Calculated properties

[MACE-MPA-0 (machine-learned potential)] V2Cr3 (I4/mmm), +0.5% biaxial strain in the (110) plane: cell volume per atom = 12.4 Å^3/atom